Calculated properties

BiSbI6 in #149, 2D form, layer count 2; PBE0@PBE; IP 6.86 eV
wurtzite MgTe in P63mc, (10-10) surface, 12.0 Å film; PBE+D3(BJ); IP 5.82 eV
AgCuAl2O4 in P-6m2, (11-20) surface, 7.3 Å film; vdW-DF-cx; IP 4.82 eV
MgZnHF3(110) surface in #63, 4.5 Å thick film; DFT (PBE); IP 7.89 eV